Calculated properties

the aqueous cleavage of the B-N bond of B(OH)2-NHB(NH2)2 (a cluster model of boron nitride) by F⁻, 3 further explicit waters, etchant at 1 mol/L, associative path; PBE0-D3(BJ)/SMD//B3LYP-D4 (remark: this method missed its lab check; the change with temperature is unreliable); log10 of the Eyring rate constant per bond (s⁻¹) at 80 °C and 1 M etchant 0.3
amorphous SiO2 with 4.1 OH per nm², reaction O-H* + Ru(C6H6)(chd) → O-Ru(C6H6)(chd·H)* (Ru(C6H6)(chd) = (benzene)(1,3-cyclohexadiene)ruthenium) at a full inhibitor layer of bis(dimethylamino)dimethylsilane (bound by SiMe2(NMe2)2 + H* → SiC4H12N* + C2H7N; 2.1 per nm²), less one molecule per cell,, 1.45 nm² cell; HSE06-D3(BJ)//r2SCAN+rVV10 (remark: not checked against measurements; from a constrained structure, not a true saddle; one patch of a glass that a learned potential made; the reference layer relaxed to a lower form; the slab has a lower form); apparent activation energy relative to the separated reactants 1.20 eV; barrier height measured from the adsorbed state 2.11 eV; ΔE_TS, inhibited minus uninhibited surface, each at its best site 1.53 eV
N at a (11-21)[1-100] STGB in hcp Ru, interstitial, 4.77 solute atoms per nm²; PBEsol + Landauer transport (remark: the same calculation in r2SCAN missed its lab check on pure metals' clean boundaries; the solute changed the boundary's structure; may not be converged); impurity-induced excess boundary resistance (resistance × area) 0.162 fΩ m²; areal resistance 0.559 fΩ m²; mean electron reflectivity 46.7 %; Landauer conductance per unit cross-sectional area 0.8343 ×10¹⁵ S/m²
stack of SiO2 on Si(001) under 1.5% biaxial compression, interface 1; HISS (remark: one small model of the interface; the same calculation in HSE06 missed its lab check); VBO (VBM of Si minus VBM of amorphous SiO2) 4.04 eV; electron barrier height from the Si CBM to the amorphous SiO2 CBM 3.27 eV
N(CH3)3 on the (0001) surface of cobalt; rev-vdW-DF2; shortest adsorbate-to-substrate N–Co bond distance 2.21 angstrom; C-N bond length of the adsorbed species 1.48 angstrom
tBuNH2 adsorbed on bare Mo(110), coverage 0.89 per nm², intact; rev-vdW-DF2; shortest N(adsorbate)-Mo(surface) bond length 2.33 angstrom
N dopant at the O site of amorphous Ga-Zn-O with cation ratio Ga:Zn = 2:1, at an O site originally bonded to Ga at 1.84 Å, Ga at 1.86 Å, Ga at 1.87 Å; hybrid DFT (HSE06) (remark: a learned potential made the glass; not checked against measurements, and a related check on crystals missed; a single hole may be bound too weakly; one site in one model); charge-state transition level (+1/0) under the CBM 1.50 eV; charge-state transition level (0/-1) under the CBM 1.69 eV; charge-state transition level (+1/0) referenced to the VBM 1.80 eV; charge-state transition level (0/-1) referenced to the VBM 1.62 eV
gas-phase reaction CrO2(OiPr)2 → CrO2(OiPr) + OiPr; a collision-limit estimate on r2SCAN-D4//PBE0-D3(BJ) (remark: not checked against measurements); upper limit of log10 k∞ (k∞ in s⁻¹) at 200 °C -15.8; upper limit of log10 k∞ (k∞ in s⁻¹) at 300 °C -9.4; upper limit of log10 k∞ (k∞ in s⁻¹) at 400 °C -4.9
amorphous InGaZnO4 of low density (5.24 g/cm³), Ga atom (bonded to 4 O at 1.81 to 1.89 Å), defect-free, quenched sample 6; HSE06 on r2SCAN geometries (remark: such values missed their lab check; a learned potential made the glass); ⁷¹Ga quadrupole coupling C_Q (eQV_zz/h) 14.3 MHz
an isolated pair of neutral V and Ni atoms, lowest electronic state found, spin-unrestricted; scalar-relativistic r2SCAN; ⟨S²⟩ at 1.8 Å 3.96; ⟨S²⟩ at 2 Å 4.25
wurtzite cadmium monosulfide, W(Cd), with the pure elements as reservoirs; hybrid DFT (HSE06) (remark: a hybrid suits this metal reservoir poorly; not checked against measurements); formation energy with the Fermi level at midgap 2.39 eV; most stable charge state with the Fermi level at midgap 2 e; formation energy (charge +3, Fermi level at VBM) -0.04 eV; formation energy (charge +2, Fermi level at VBM) 0.16 eV; formation energy (charge +1, Fermi level at VBM) 1.94 eV
Pca2_1 ZrO2:(Y,Ge) with 12.5% Y and 6.25% Ge on the cation sublattice and 3.12% charge-compensating V_O on the O sublattice, stress-free, one quasi-random Zr26Y4Ge2O62 cell; hybrid DFT (HSE06) (remark: not checked against measurements; the polar phase is strongly distorted); ε_∞ (mean) 4.46
unsupported single-layer h-BN containing one N monovacancy (V_N) with a single Br atom on it, the relaxed defect's two sides differ, and one is called the upper, at the transition state for passing through; rev-vdW-DF2 on r2SCAN+rVV10 geometries; total spin moment M_s 0.00 μB; size of the largest atomic moment that opposes the main one (in its PAW sphere) 0.33 μB; size of the largest atomic moment (in its PAW sphere) 0.33 μB
unsupported 6-cation-layer HfO2 (010) slab cleaved from the monoclinic P21/c phase, with 1 × (O replaced by NH) on each face per 26 Å² cell; PBEsol on r2SCAN+rVV10 geometries (remark: not checked against measurements; sensitive to the arrangement of H); absolute difference in E_vac between the top and bottom surfaces 0.00 eV
aqueous oxidation of the Si-As bond of SiH2(OH)-AsH2 (a cluster model of arsenic-doped silicon) by peracetic acid, 3 further explicit waters, etchant at 1 mol/L, multistep oxidation; PBE0-D3(BJ)/SMD//B3LYP-D4 (remark: this method missed its lab check; the change with temperature is unreliable; B3LYP-D4 and ωB97M-V disagree, so the saddle may be misplaced); log10 of the Eyring rate constant per bond (s⁻¹) at 80 °C and 1 M etchant 0.7
a-HfO2/a-InGaZnO4 interface with a nearby oxygen vacancy, 0.7 Å into the amorphous InGaZnO4 from interface 1, at a site bonded to 1 Hf + 1 In + 1 Zn; HISS (remark: one site in one model; shallow levels aren't counted; a nearby site is lower; a lower state of another sort isn't counted; a lower structure may be missing); stable charge state at the VBM of amorphous InGaZnO4 2 e; q(E_F = E_CBM), a-InGaZnO4 0.00 e